Crystal; Space group; Case; Theory; Remark; Result
β-silicon nitride; P63/m; O_i-Si_N associate, charge 0, spin 1/2, on the N site with 3 Si at a mean 1.74 Å, about C1 symmetry, nucleus: Si with 3 N at 1.75 to 1.78 Å and 1 Si at 2.27 Å, 2.27 Å from the atom with the most spin; HSE06; "this charge is never the stable one; the isotropic part lacks core polarization"; "²⁹Si isotropic hyperfine coupling constant 32.7 MHz; A_dip(²⁹Si) (A∥ = A_iso + 2A_dip) 2.76 MHz"
bare (110) face of RuAl; -; "C atom (bonded to 3 H and C; 4.0 Å above the adsorbate-free surface's top heavy atom) of intact adsorbed Si(OEt)4, surface coverage 1.00 nm⁻²"; r2SCAN ΔSCF on r2SCAN+rVV10 geometries; "not checked against measurements; at best metastable, as a reacted form is lower; the hole is probably overscreened in this small cell; a charge-transfer final state, so the main line may lie higher"; "core-level C 1s binding-energy shift (relative to C bonded to 3 H and C in gaseous Si(OEt)4, after adding the adsorbate-free surface's work function) -0.64 eV; final-state (screening) part of the C 1s shift (relative to C bonded to 3 H and C in gaseous Si(OEt)4, after adding the adsorbate-free surface's work function) -1.60 eV"
Si dangling bond (backed by two Si and one O) with P in place of the Si near the interface of Al2O3 on Si(001); -; 0.6 Å into the silicon from its upper (001) interface with Al2O3 (interface 1); HSE06; "one site in one model; shallow levels aren't counted; the defect moves or rebonds away from this site"; "stable charge state at the Si VBM 0.00 e; charge state of lowest formation energy at the Si conduction band minimum -2 e"
tetragonal P42/nmc HfO2 with Mg and Ta substituting 6.25% and 12.5% of the cations, respectively; -; stress-free, Hf26Ta4Mg2O64 SQS supercell, one configuration; r2SCAN+rVV10; the tetragonal cell is distorted, and is tetragonal only on average; cell volume normalized per cation site 32.77 Å³
amorphous form of InGaZnO4; -; "O atom (bonded to 2 Ga and 1 Zn; 3.49 Å from the defect) at an O vacancy (charge +2; the missing O was bonded to 1 Ga and 2 Zn; nearest metals Zn at 2.0 Å, Zn at 2.0 Å, Ga at 2.6 Å, Ga at 2.9 Å and In at 3.7 Å)"; r²SCAN; "such values missed their lab check; a learned potential made the glass; includes a lasting rearrangement of the glass"; "C_Q (e²qQ/h) of ¹⁷O 4.61 MHz; asymmetry parameter η of the electric field gradient tensor 0.71"
cubic SrTiO3; Pm-3m; W on Sr's site; r2SCAN with HSE06 band edges + a polaron self-interaction correction; "a charge may not be stable; such peaks were too low in GaN"; E_em (radiative h⁺ capture, initial charge +3) 1.65 eV
the reaction C2H5* → CH3CH* + H* on Si-terminated PtSi(011) (axes b < a < c); -; -; harmonic transition-state theory on RPBE//rev-vdW-DF2; -; "log10 of the forward rate coefficient in s⁻¹ at 200 °C -7.1; log10 of the forward rate coefficient in s⁻¹ at 300 °C -3.6; log10 of the forward rate coefficient in s⁻¹ at 400 °C -1.2; log₁₀(k_−1/s⁻¹), reverse step, per site with θ = 1 for each reacting adsorbate, T = 300 °C 3.9"
pristine Mo(110); -; "bis(ethylbenzene)molybdenum adsorbed on a full inhibitor layer of trimethoxy(propyl)silane (bound by Si(nPr)(OMe)3 → SiC5H13O2* + CH2O* + ½ H2; 2.0 per nm²), less one molecule per cell,, supercell area of 1.54 nm²"; transition-state theory on rev-vdW-DF2//r2SCAN+rVV10; "not checked against measurements; with estimated vibrations"; "Arrhenius activation energy E_a,des for desorption of the intact molecule, T = 250 °C 1.31 eV; base-10 logarithm of the rate constant for desorption of the intact molecule in s⁻¹ at 150 °C 3.4; base-10 logarithm of the rate constant for desorption of the intact molecule in s⁻¹ at 250 °C 6.4; base-10 logarithm of the rate constant for desorption of the intact molecule in s⁻¹ at 350 °C 8.4"
nitrogen incorporated in place of oxygen in an amorphous oxide of In, Ga and Zn in the atomic ratio 2:1:2; -; at an O position whose bonds measured 1.78 and 1.91 Å to Ga and 2.15 Å to In before the defect was introduced; HSE06; "a learned potential made the glass; not checked against measurements, and a related check on crystals missed; one site in one model"; "reaction energy for filling the oxygen vacancy with ½N2 (charge state 0 → -1, Fermi level at the CBM, negative if favorable) 1.32 eV; reaction energy for filling the oxygen vacancy with ½N2 (charge state +2 → -1, Fermi level at the CBM, negative if favorable) 1.71 eV"
an isolated pair of neutral Ni and I atoms; -; lowest electronic state found, spin-unrestricted; scalar-relativistic r2SCAN; -; "⟨S^2⟩ at 0.3 Å separation 3.75; ⟨S^2⟩ at 0.35 Å separation 1.75; ⟨S^2⟩ at 0.4 Å separation 0.75; ⟨S^2⟩ at 0.45 Å separation 0.76; ⟨S^2⟩ at 0.5 Å separation 0.76; ⟨S^2⟩ at 0.6 Å separation 0.76"
ferroelectric lithium niobate; -; B_O; DD-RSH-CAM; an unsure finite-size correction; "transition level (+3/+5) above E_v 4.86 eV; transition level (+3/+5) below E_c 1.43 eV"
non-crystalline Al2O3 carrying 7.2 OH per nm² of surface; -; "surface O atom (bonded to H and 2 Al, and to Ta of the adsorbate; donating an H bond to O; 1.4 Å below the adsorbate-free surface's top heavy atom) beside intact adsorbed TaF5, surface coverage 0.90 nm⁻²"; r2SCAN+rVV10; "one small patch, and a learned potential made the glass; the surface is metastable, as it has a lower form; a bond of the surface opens"; "d(O–H) 0.99 Å; smallest bond length d(O–Al) 1.82 Å; length of the longest oxygen–aluminum bond 1.90 Å; O–Ta bond length to the adsorbate 2.67 Å; donated H-bond length (H···O) 1.79 Å"
iridium (Ir); Fm-3m; [011] step on the (100) surface, one atomic layer in height, derived from (5 -1 1) without reconstruction, steps separated by terraces of width 6.8 Å; RPBE on rescaled PBEsol geometries; such dipoles came out smaller than the few measured ones; dipole moment per step-edge period μ_step (positive for a work function decrease) 0.114 D
layered hexagonal (held flat) AlN with Lu on 33.3% of the cation sites; -; clamped to the wurtzite phase's (0001) plane at +3% biaxial strain, one quasi-random Al32Lu16N48 cell; PBEsol; not checked against measurements; energy difference from the wurtzite film, E − E_film(wurtzite) 122.3 meV per formula unit
single O atom adsorbed on the bare Ta-terminated θ-TaN(0001) surface; -; -; rev-vdW-DF2; not checked against measurements; energy of adsorption from the free atom (negative for stable adsorption) -8.638 eV
4H-silicon carbide; P63mc; B_i, net spin moment: 0 μB for charge +3, 1 μB for charge +2, metastable defect configuration for charge +2; DD-r2SCAN; "one vibration describes it poorly; such values missed their lab check"; "S_HR in charge state +3, from the geometry of charge state +2 16; effective mode energy in charge state +3, one-dimensional +3/+2 configuration coordinate 58 meV; effective mode energy in charge state +2, one-dimensional +3/+2 configuration coordinate 53 meV; spectral width of the emission at T = 0 K (h⁺ capture, initial q = +2) 0.40 eV"
wurtzite GaN; P63mc; Si on Ga's site next to interstitial N, charge 0, atom: N with 1 N at 1.44 Å, 1 Si at 1.66 Å and 1 Ga at 1.86 Å, part of the defect; PBEsol ΔSCF on r2SCAN geometries; such values missed their lab check; N 1s core-level shift (CLS) referenced to the ideal bulk crystal -0.22 eV
SiO2 (amorphous, low density); -; reaction Si-O + HF → Si-F + H-O of one molecule with one Si-O bond, TS, one representative site with initial d(Si–O) = 1.62 Å and ∠Si–O–Si = 129°, attacked Si neighbors 4 O, leaving O neighbors 2 Si; r2SCAN+rVV10; the glass is a bond-switching model; "Bader effective charge of the Si being attacked 3.27 e; Bader charge q(O) of the leaving atom -1.57 e; Bader charge of the molecule-derived F -0.80 e; q_Bader(transferred H) 0.70 e"
gas-phase reaction HfCp2Cl2 + SiH3OH → Hf(OSiH3)CpCl2 + CpH; -; "second reactant: a molecular model of a lone silanol, in its smallest model; surface modeled: silica"; ωB97X-D3(BJ); -; "entropy of activation at 298 K with respect to the free reactants (singlet channel, 1 bar standard state) -177.4 J/(mol K); vibrational zero-point component of Δ‡H on the singlet PES referenced to the separated reactants -9.7 kJ/mol"
the gas-phase dissociative ionization e⁻ + InMeF(dmp) → InMe(dmp) + F⁺ + 2 e⁻; -; dmp: 3-dimethylaminopropyl; ωB97M-V//ωB97X-D3(BJ); not checked against measurements; reaction threshold energy from thermochemistry at 0 K 22.91 eV
non-crystalline In–Ga–Zn oxide with [In]:[Ga]:[Zn] = 3:1:2; -; "Ga atom (bonded to 4 O; 3.50 Å from the defect) at an O vacancy holding two H (charge +2; as one H on metal and a hydroxyl; the missing O was bonded to 2 In and 1 Ga; nearest metals Ga at 1.8 Å, In at 2.2 Å, In at 2.4 Å, Ga at 3.4 Å and Zn at 3.5 Å)"; r²SCAN; "such values missed their lab check; a learned potential made the glass; the sign means little, as η is near 1"; "quadrupole interaction constant C_Q of the ⁷¹Ga nucleus 11.1 MHz; asymmetry parameter η of the electric field gradient tensor 0.97"
non-crystalline In–Ga–Zn oxide with [In]:[Ga]:[Zn] = 4:1:1; -; "O atom (of a hydroxyl; neighbours Zn at 1.99 Å (which has 5 O), Ga at 2.07 Å (5 O), In at 2.24 Å (6 O); H at 1.025 Å; 1.03 Å from the defect) at interstitial H (charge +1; as a hydroxyl; nearest metals Zn at 2.3 Å, In at 2.6 Å, Ga at 2.7 Å, In at 2.7 Å and In at 2.9 Å)"; r2SCAN ΔSCF; "a learned potential made the glass; includes a lasting rearrangement of the glass; without the cell's charged background, about 0.2 eV higher per unit of positive charge"; O 1s chemical shift in binding energy, referenced to the average of all O sites in the defect-free film 0.90 eV
Sc-doped anatase TiO2 with 2 Sc substituting for Ti and 1 oxygen vacancy per 16 formula units; -; lowest-energy configuration found, zero stress, space group Pm, axes of the ideal anatase cell with a ≤ b; PBEsol; the same calculation in PBEsol on the r2SCAN+rVV10 structure missed its lab check; "electronic dielectric constant along a 6.33; ion-clamped dielectric constant along b 6.03; high-frequency relative permittivity parallel to the c axis 5.77"
SiO2/GaN(1-100); -; "Si atom (bonded to 4 O at 1.58 to 1.63 Å; 5.9 Å into the amorphous SiO2 from the interface) in a stack"; HSE06 ΔSCF; "atoms' shifts narrowly missed their lab check; one small model of the interface; the frozen core made Si's shifts 12% too large in test molecules"; core-level shift (CLS) of Si 2p from its mean binding energy at interior sites of the amorphous SiO2 -0.03 eV
oxidative addition Ir(CH2CHCH2)(CO)3(g) + HCl(g) → IrH(CH2CHCH2)Cl(CO)3(g); -; -; transition-state theory with Eckart tunneling on ωB97M-V//ωB97X-D3(BJ); "this method missed its lab check on rates; may be far slower at low pressure"; "log10 of the per-collision reaction probability at 100 °C in the high-pressure limit -17.5; log10 of the per-collision reaction probability at 200 °C in the high-pressure limit -14.6; log10 of the per-collision reaction probability at 300 °C in the high-pressure limit -12.6; log10 of the per-collision reaction probability at 400 °C in the high-pressure limit -11.2"
gaseous Pd(CO)2; -; name: dicarbonylpalladium; ωB97X-D3(BJ); -; "Pd–C distance (center to ligand) 1.946 Å; θ_C-Pd-C 166 deg"
dissociative electron attachment to gas-phase GeClI yielding Cl⁻ and GeI; -; -; PBE0-D3(BJ)//ωB97X-D3(BJ); not checked against measurements; reaction threshold energy from thermochemistry at 0 K 0.42 eV
transition state of the gas-phase abstraction Cu(dmap)2 + H → Cu(CH3N(CH2)CH2CH(CH3)O)(dmap) + H2; -; "singlet path; dmap: 1-dimethylamino-2-propoxide"; ωB97X-D3(BJ); spin-contaminated; "r_C–H (breaking bond) 1.55 Å; MBO(C–H) for the breaking bond 0.35; forming H-H bond distance 0.90 Å; Mayer bond order of the nascent H–H bond 0.53"
GaNiZr; P-62m; -; HSE06; "not checked against measurements; the lattice has imaginary phonons at 295 K in one or more functionals"; "total Fermi surface area, summed over both spins 12.1 Å⁻²; average Fermi velocity 5.35 ×10⁵ m/s; density of states at the Fermi level 0.223 states/(eV atom)"
the reaction HCN* → CH* + N* on Rh(111) precovered with 2.0 CN per nm²; -; 1.01 nm² cell; harmonic transition-state theory on rev-vdW-DF2; "this method missed its lab check on clean surfaces' barriers; any barrier to entering the layer is left out"; log10 of the reactive sticking probability at 300 °C, assuming no blocking by the layer 0.0
Fe/GaSe monolayer with one upper-face Se monovacancy (one Fe atom, no substrate); -; adsorption site on approach from below; r2SCAN+rVV10; -; "Bader charge on the Fe atom 0.40 e; Hirshfeld spin moment of Fe 2.25 μB; M_tot 2 μB; d_min(Fe–Se) 2.37 Å; d_min(Fe–Ga) 2.42 Å"
wurtzite zinc oxide; -; Al_Zn, charge state +1; r²SCAN; -; "minimum principal value of the onsite force-constant tensor Φ_ii of the aluminum atom 23.9 eV/Å²; middle eigenvalue of the on-site force-constant matrix of Al 25.2 eV/Å²; largest eigenvalue of the on-site force-constant matrix of Al 25.2 eV/Å²"